r2SCAN+rVV10 predicts that a Pca2_1 Hf0.5Zr0.5O2(001) ferroelectric capacitor with RuAl(110) top and bottom electrodes in short circuit (8 cation planes thick, ordered alloy, CsCl-type RuAl strained to fit the film, abrupt single-domain model, polarization counted from cubic fluorite, with 1/2 O removed and 1/2 F added for each outermost cation at its top interface, polarized toward the top interface, at the interface that the polarization points away from) (remark: not checked against measurements) has a number of contacts from film Zr to electrode Ru, normalized by interface area of 6.3 per nm², a minimum Zr(film)–Ru(electrode) interatomic distance d_min of 2.73 angstrom, a mean separation of film Zr and electrode Ru atoms in contact across the interface of 3.29 angstrom, a number of contacts from film Hf to electrode Ru, normalized by interface area of 6.3 per nm², a minimum Hf(film)–Ru(electrode) interatomic distance d_min of 2.77 angstrom and a mean separation of film Hf and electrode Ru atoms in contact across the interface of 3.34 angstrom.